{"compound": "NaCrSSe", "space_group": "R3m", "system": "(11-20) surface, 3.7 Å film", "method": "DFT (PBE)", "calculated band gap [eV]": 0.00}
{"compound": "GeSiC2", "space_group": "P6_3mc, #186", "system": "neutral missing C atom (next to 3 Ge and 1 Si), 32-atom cell, from the pure elements", "method": "PW91", "remark": "doubtful: it includes the strain energy of another functional's geometry", "E_f [eV]": 2.21}
{"compound": "TaWMoN3", "space_group": "P3m1, #156", "system": "neutral missing N atom (next to 3 Ta and 3 W), 24-atom cell", "method": "DFT (PBE)", "average displacement of first-nearest-neighbor atoms away from the defect site [Å]": -0.013, "largest displacement magnitude among host-lattice atoms [Å]": 0.062}
{"compound": "(0001)-oriented corundum-type In2O3 surface", "system": "4.8 Å film", "method": "r²SCAN+D4", "E_vac − E_CBM [eV]": 3.99, "lab value": "In2O3 (Ia-3): electron affinity = 4.45 eV"}